Calculated properties

tetragonal Al$_4$CuW (P4/mmm); MACE-MPA-0 (machine-learned potential); volume per atom: 16.9 Å3/atom
rhombohedral RhBaAs$_2$ (R-3m); r2SCAN+SOC; DOS within ~0.2 eV of E$_F$: 0.426 states/eV per atom; average v$_F$: 5.428 10⁵ m/s